DFT results

With HSE06-D3(BJ)//r2SCAN+rVV10, we obtain for the etch step (*O)3Si(OCH3) + HF(g) → (*O)2SiF(OCH3) + *OH (HF breaking the Si-O back bond) on α-cristobalite SiO2(101) with 4.9 OCH3 per nm² (1.63 nm² cell) (remark: the product has a lower form) a theoretical electronic gap of the thin slab model with surface-bound products, counting surface states of 6.84 eV.